{"formula": "bulk CuCl2 crystal", "sg": "C2/m", "case": "etch reaction CuCl2(s) + CH4(g) → CuCl(CH3)(g) + HCl(g)", "xc": "HSE06-D3(BJ)//r2SCAN+rVV10", "remark": "only r2SCAN+rVV10 has a lab check's verdict", "energy of the overall reaction per atom removed [eV]": 3.55}
{"formula": "rock-salt AlN co-doped with 16.7 at.% Mg and 16.7 at.% Hf (cation basis)", "case": "fully relaxed Al32Mg8Hf8N48 supercell, one special quasi-random structure", "xc": "LDA", "remark": "the same calculation in r2SCAN+rVV10 missed its lab check", "ΔE relative to wurtzite [meV per formula unit]": 27.7}
{"formula": "In-site Si with added H close to the a-Al2O3/a-In3GaZn2O8 interface", "case": "within non-crystalline In3GaZn2O8, 2.3 Å from interface no. 1", "xc": "HISS", "remark": "one site in one model; includes a wider rearrangement of the stack; not checked against measurements", "E_b(H) at E_F = E_V of a-In3GaZn2O8 (vs. free H atom, E_b > 0 means bound) [eV]": 6.16, "E_bind of H (isolated-atom reference, positive = stable against loss of the atom), E_F at mid-gap of amorphous In3GaZn2O8 [eV]": 4.57, "energy released on binding a free H atom, with the Fermi level at the conduction-band minimum of amorphous In3GaZn2O8 [eV]": 2.97}
{"formula": "tetragonal (P42/nmc) ZrO2 with Gd on 3.12% of the cation sites and F on 1.56% of the anion sites", "case": "stress-free, one quasi-random Zr31GdO63F cell", "xc": "r2SCAN+rVV10", "mean BEC of Gd [e]": 4.08, "mean BEC of Zr [e]": 5.43, "mean BEC of O [e]": -2.71, "mean BEC of F [e]": -1.64}
{"formula": "isolated Be⁰–Sc⁰ atom pair", "case": "lowest electronic state found, positive when Sc carries the partial positive charge", "xc": "scalar-relativistic r2SCAN", "net electric dipole at a pair distance of 0.7 Å [D]": 3.30, "net electric dipole at a pair distance of 0.8 Å [D]": 3.88, "net electric dipole at a pair distance of 0.9 Å [D]": 4.37, "net electric dipole at a pair distance of 1 Å [D]": 4.71, "net electric dipole at a pair distance of 1.1 Å [D]": 4.88, "net electric dipole at a pair distance of 1.2 Å [D]": 4.85}
{"formula": "c-Si", "case": "interstitial W atom, charge +1, spin 1/2, about C3v symmetry, nucleus: W with 10 Si at 2.43 to 2.79 Å, part of the defect and with the most spin", "xc": "HSE06", "remark": "transition-metal guests' couplings missed their lab check; sensitive to the k-mesh; much of the isotropic part may be the PAW potential's error; the PAW potential made test molecules' isotropic parts too large; rough, as it's sensitive to the k-mesh; the orbital term is left out, and may be large; the isotropic part lacks core polarization; in a test radical the isotropic part was over 25% off the all-electron value", "isotropic component of the ¹⁸³W hyperfine interaction [MHz]": -40.7}
{"formula": "Zn2SnO4", "sg": "P4122", "case": "Ca on Sn's site", "xc": "HSE06", "remark": "the host's gap may be too narrow", "(+1/0) thermodynamic transition level above the valence band edge [eV]": 1.23, "(+1/0) thermodynamic transition level below the conduction band edge [eV]": 2.10, "(0/-2) thermodynamic transition level above the valence band edge [eV]": 1.45, "(0/-2) thermodynamic transition level below the conduction band edge [eV]": 1.88}
{"formula": "gaseous Co(SiCl3)", "case": "name: (trichlorosilyl)cobalt", "xc": "binary-encounter-Bethe (BEB) theory on Hartree-Fock orbitals with an ωB97M-V threshold", "remark": "not checked against measurements; Hartree-Fock's electronic state may differ from DFT's", "k_iz (Maxwellian, T_e = 2 eV) [m³/s]": 4.7e-16, "k_iz (Maxwellian, T_e = 3 eV) [m³/s]": 3.7e-15, "k_iz (Maxwellian, T_e = 5 eV) [m³/s]": 2.3e-14, "k_iz (Maxwellian, T_e = 10 eV) [m³/s]": 1.2e-13}